{"formula": "HoB2", "sg": "P6/mmm", "case": "+2% biaxial strain in the (0001) plane", "xc": "DFT (LDA)", "remark": "doubtful", "density of electronic states g(E) within roughly 0.2 eV on either side of the Fermi level [states/eV per atom]": 3.607, "spin polarization near EF [%]": -91.36}
{"formula": "CaCdZn", "sg": "Ima2, No. 46", "xc": "DFT-PBE", "density of electronic states g(E) within roughly 0.2 eV on either side of the Fermi level [states/eV per atom]": 0.573}